Computed values

With DFT-LDA, we obtain for delta-MoN (space group P6_3mc, no. 186) a cell length a of 5.652 angstrom and a c-axis length of 5.589 angstrom. In the lab, MoN (P63mc) shows a = 5.725, c = 5.608 Å (hexagonal, superstructure cell with doubled axes).